Calculations on interstitial Ni in B-Nb2O5 [C2/c] (in the growth that favours it most, with chemical potentials relative to the elements of 0 eV for Ni) with r²SCAN with HSE06 band edges (remark: a lower state may be missing; not checked against measurements) yield a formation energy with Fermi level at valence band top (charge +4) of -8.72 eV, a formation energy with Fermi level at valence band top (charge +3) of -7.35 eV, a formation energy with Fermi level at valence band top (charge +2) of -5.83 eV, a formation energy with Fermi level at valence band top (charge +1) of -2.25 eV, a formation energy with Fermi level at valence band top (charge 0) of 1.53 eV and a formation energy with Fermi level in mid gap of -1.77 eV.
With DFT-HSE06, we obtain for a boron-on-aluminum substitution neighboring an yttrium-on-aluminum substitution in AlN (charge +1, spin 1/2, about Cs symmetry, nucleus: N with 4 Al at 1.86 to 1.89 Å, 2.92 Å from the atom with the most spin, mean of 2 alike) a principal ¹⁴N hyperfine value (smallest in size) of 0.89 MHz, a principal ¹⁴N hyperfine value (middle in size) of 0.90 MHz, a principal ¹⁴N hyperfine value (largest in size) of 8.69 MHz and a core-polarization part of the isotropic ¹⁴N hyperfine coupling of -2.44 MHz.
With r²SCAN+rVV10, we obtain for a gain peak (mostly the O-H stretch of weakly hydrogen-bonded OH bonded to Si) in the infrared difference spectrum (after less before, reacting groups only, field normal to the surface, 20 cm-1 line width) of the step O-SiMe3* + SiCl4 → O-SiCl3* + SiMe3Cl (earlier: SiMe3(NMe2) binds at O-H and loses NMe2 as HNMe2) on (101) surface of α-cristobalite SiO<sub>2</sub> with 4.9 Q³ silanols/nm² (supercell cross-section 1.6 nm²) (remark: such values missed their lab check in r2SCAN+rVV10; the product may have lower forms) a harmonic wavenumber of 3749 cm-1.
With DFT-r2SCAN, we obtain for an In atom (bonded to 5 O; 2.42 Å from the defect) at interstitial H (charge -1; as a hydroxyl; nearest metals In at 2.4 Å, Ga at 2.5 Å, Ga at 2.7 Å, In at 2.8 Å and In at 2.8 Å) in amorphous In-Ga-Zn oxide (In:Ga:Zn = 1:4:1) (remark: such values missed their lab check, which had only other elements; a learned potential made the glass; metals trap two of the electrons, and in HSE06 such forms are almost never as stable as charge +1; includes a lasting rearrangement of the glass) a quadrupole coupling C_Q of ¹¹⁵In of 235 MHz and a field-gradient asymmetry η of 0.36.
With DD-r²SCAN, we obtain for a carbon-on-silicon substitution neighboring a titanium-on-silicon substitution in β-Si<sub>3</sub>N<sub>4</sub> (most favourable atomic arrangement for each defect charge) (remark: not checked against measurements) a relaxation volume (charge 0) of -4.4 Å³, a slope of the formation energy with tensile biaxial strain in the (001) plane (charge 0) of 145 meV/%, a slope of the formation energy with tensile strain under uniaxial stress along [100] (charge 0, minimum over orientations) of -41 meV/% and a slope of the formation energy with tensile strain under uniaxial stress along [100] (charge 0, maximum over orientations) of 87 meV/%.
With ωB97M-V//ωB97X-D3(BJ), we obtain for the gas-phase reaction Hf(CH<sub>3</sub>O)(OH)<sub>3</sub> + H<sub>2</sub>O → Hf(OH)<sub>4</sub> + CH<sub>3</sub>OH (remark: this method missed its lab check on transition metals' reaction enthalpies) a reaction enthalpy at 298 K of 7.5 kJ/mol, a Gibbs energy of reaction at 100 °C and 1 bar of 5.1 kJ/mol, a Gibbs energy of reaction at 200 °C and 1 bar of 3.4 kJ/mol, a Gibbs energy of reaction at 300 °C and 1 bar of 1.5 kJ/mol and a Gibbs energy of reaction at 400 °C and 1 bar of -0.6 kJ/mol.
Calculations on the band of the symmetric N-C stretch of CH3 bonded to N (one mode per cell) at the reacting site before the step SiMe3* → SiMe2* + Me* (earlier: SiMe3(NMe2) dissociates at its bond to NMe2) on pristine Ru(0001) (supercell cross-section 1.0 nm²) with DFT-PBEsol (remark: such values missed their lab check in r2SCAN+rVV10) yield a harmonic wavenumber of 928 cm-1.
With DFT-r2SCAN, we obtain for hydrogen interstitial defect in a-In-Hf-O, In/Hf = 5/1 (model 2 (155 atoms/cell)) (remark: a learned potential made the glass; not checked against measurements; the RPA puts such levels lower in energy) a transition level below conduction band (+1/-1, between each charge's most stable site, counting only the hydride at -1) of -1.07 eV.